Calculations on YGa2Al3N6 [P3m1] with DFT-PBE yield a direction-averaged hole mass mh (harmonic mean) of 1.030 m_0.
With DFT (LDA), we obtain for WMoO6 [P4cc] (-0.75% biaxial strain in the (001) plane) (remark: doubtful) a direction-averaged hole mass mh (harmonic mean) of 1.261 m_0.
With DFT-PBEsol, we obtain for B3Sb2As [Imm2] a direction-averaged hole mass mh (harmonic mean) of 0.217 m_0.
Calculations on Sr2HfTiO6 [Pmm2] with DFT-PBE (remark: doubtful) yield a direction-averaged hole mass mh (harmonic mean) of 1.354 m_0.
With DFT-PBE, we obtain for Y4AsO4Cl [P2/m] (-1% uniaxial strain along [010]) (remark: doubtful) a direction-averaged hole mass mh (harmonic mean) of 0.665 m_0.
With DFT-PBEsol, we obtain for MgCd3S2Se2 [P3m1] a direction-averaged hole mass mh (harmonic mean) of 0.327 m_0.
Calculations on LaYNb2O8 [P2] (+1.5% biaxial strain in the (100) plane) with DFT-r2SCAN yield a direction-averaged hole mass mh (harmonic mean) of 2.007 m_0, an energy difference ΔE with respect to the unstrained lattice of 4.098 meV per atom and a ⟨σ∥⟩ (tension positive) of 3.563 GPa.
Calculations on Li4PH [I4_1/a] with PBE+D3 yield a direction-averaged hole mass mh (harmonic mean) of 1.177 m_0, a GH of 15.55 GPa, a Young's modulus E in the Hill approximation of 40.47 GPa, a stiffness matrix element C11 of 47.25 GPa and a stiffness matrix element C12 of 26.82 GPa.
With rSCAN, we obtain for Sn2AlTaO6 [P4/mmm] a direction-averaged hole mass mh (harmonic mean) of 0.382 m_0.
With DFT-PBEsol, we obtain for InGaAl2O6 [R3] (-3.6% biaxial strain in the (10-10) plane) (remark: doubtful) a direction-averaged hole mass mh (harmonic mean) of 1.545 m_0.
With DFT (LDA), we obtain for TiWO5 [I4mm] (remark: doubtful) a direction-averaged hole mass mh (harmonic mean) of 1.444 m_0.
With DFT-PBEsol, we obtain for Ga2CS [R3m] a direction-averaged hole mass mh (harmonic mean) of 0.277 m_0.